1. diffusion of the pair of substitutional Ag and a vacancy on Al sites along the Σ3 (112)[1-10] symmetric tilt grain boundary in L12 Al3Sc: r2SCAN (remark: not checked against measurements) segregation energy from the same defect in bulk Al3Sc (negative if bound) -0.34 eV
2. diffusion of the interstitial O along the coincidence interface of Al3Sc(111) with two sheets of graphene, near-coincidence match of 3:16 surface cells, in-plane rotation 30°, misfit accommodated by straining graphene 1.8% and 1.8%: rev-vdW-DF2 (remark: the same calculation in r2SCAN missed its lab check; an idealized interface) segregation energy from the same defect in bulk Al3Sc (negative if bound) -1.42 eV